Computed values

PBE0@PBE gives a nanosheet of Sb2STe2 (biaxial in-plane strain ε = +1.2%) an ionisation energy of 6.00 eV. optB88-vdW gives a nanosheet of PtTe2 (biaxial in-plane strain ε = +2%) an ionisation energy of 4.98 eV. r²SCAN gives a sheet of GeSb2Te4 an ionisation energy of 5.03 eV. LDA predicts that a sheet of ZnBi2Te4 (+2.4% biaxial strain in its plane) has an ionisation energy of 5.29 eV.